First-principles data

compound & symmetry & system & method & calculated band gap E$_{g}$ [eV] \\
\hline
MgCo6P4 & P-6m2 & on the lattice of MgRh6P4 & PBEsol & 0.0 \\